First-principles data

Calculations on Br8KLa2Li (P2/m, No. 10) with r2SCAN+rVV10 yield a conduction-band effective mass of 42.00 m_e.

With r2SCAN+rVV10, we obtain for BrCl2Cu2Rb (P21/m, No. 11) a conduction-band effective mass of 0.47 m_e.